DFT results

Compound & Case & Functional & Remark & Br_Ti defect formation energy with chemical potentials fixed by gas-phase HBr minus ½ H$_2$ for Br and the elemental solid for Ti [eV] \\
\hline
Br-substituted C54-TiSi$_2$(131) (one Ti site, 4.6 Å below the Si/Ti-terminated surface) & axis convention a < b < c, Br relaxes away from the substitutional site & BEEF-vdW on rescaled rev-vdW-DF2 geometries & the same calculation in rev-vdW-DF2 missed its lab check on pure metals; a host atom moved far off its site; metastable, as a structure with a displaced host atom lies lower & 5.81 \\